Calculated properties

formula, case, functional, remark, activation barrier (from the adsorbed state) [eV]
clean TiN(100), "reaction [C6H3N3]H* + RuO4 → [C6H3N3]ORuO2(OH)* at a full inhibitor layer of benzotriazole (bound by benzotriazole → C6H4N3* + ½ H2; 5.0 per nm²), less one molecule per cell,, 1.78 nm² supercell", rev-vdW-DF2//r²SCAN+rVV10, "not checked against measurements; the adsorbed precursor is ionized, so this holds only at about one per cell", 0.85